Simulation summary

Calculations on the (110) surface of V4CrMn in P4/mmm (4.1 Å film) with HSE12s yield a calculated bandgap energy of 0.0 eV.